Q: What does SCAN+rVV10 give for tetragonal LaMn2AlGaC [P4mm, No. 99]?
A: The calculated band gap Eg is 0.00 eV.

Q: What does HSE06 give for TiV2MoO6 [R3] (remark: doubtful)?
A: The calculated band gap Eg is 1.32 eV.

Q: What does PBEsol give for cubic BaSrAlTaO6 [F-43m, No. 216]?
A: The calculated band gap Eg is 3.59 eV.

Q: What does PBEsol+SOC give for hexagonal Fe3PbSn2 [P6/mmm, No. 191] (remark: not the ground state)?
A: The calculated band gap Eg is 0.00 eV.

Task: estimate the B3LYP result for NiAs-type barium oxide [P63/mmc, No. 194] (+1.2% axial strain in the [1-100] direction).
Answer: calculated band gap Eg 4.19 eV
In the lab, unstrained BaO (Fm-3m) shows a band gap of 4.2 eV (single crystal).

Task: estimate the GW (G0W0 from PBEsol) result for rhombohedral ScInSb2S6 [R3m, No. 160] ((0001) biaxial strain, ε∥ = +3%, ε⊥ = 0).
Answer: calculated band gap Eg 1.03 eV

Task: estimate the r2SCAN+D3(BJ) result for rhombohedral zirconium disulfide [R-3m, No. 166] (at p = 1.5 GPa).
Answer: calculated band gap Eg 0.85 eV
In the lab, ZrS2 (P-3m1) at ambient pressure shows a band gap of 1.7 eV.

Q: What does PBEsol give for tetragonal Ti2NiPt [P4mm, No. 99]?
A: The calculated band gap Eg is 0.00 eV.

Q: What does r2SCAN+rVV10 give for tetragonal ZrScRu2Co4C2 [I4/mmm, No. 139]?
A: The calculated band gap Eg is 0.00 eV.

Q: What does PBEsol0 give for rhombohedral ordered GeSe0.5Te0.5 [R3m, No. 160] ((0001) biaxial strain, ε∥ = +3%, ε⊥ = 0)?
A: The calculated band gap Eg is 1.36 eV.

Task: estimate the r²SCAN result for cubic CaPdAu4 [F-43m, No. 216].
Answer: calculated band gap Eg 0.00 eV

Q: What does LDA give for Zr3ON [R32]?
A: The calculated band gap Eg is 0.00 eV.

Q: What does HLE17 give for triclinic Sr2Al2Si2PN5 [P1, No. 1]?
A: The calculated band gap Eg is 3.38 eV.

Q: What does optPBE-vdW give for rhombohedral NaCa2InBr6 [R3, No. 146]?
A: The calculated band gap Eg is 3.36 eV.

Task: estimate the GW (G0W0 from HSE06) result for tetragonal AlB3N4 [P-4m2, No. 115] (+1.5% axial strain in the [110] direction).
Answer: calculated band gap Eg 5.09 eV

Q: What does rev-vdW-DF2 give for tetragonal ordered GaAs0.2Sb0.8 [I-4m2, No. 119]?
A: The calculated band gap Eg is 0.00 eV.
In the lab, GaAs0.2Sb0.8 (alloy, F-43m) shows a band gap of 0.68 eV (polycrystal, 300 K, optical).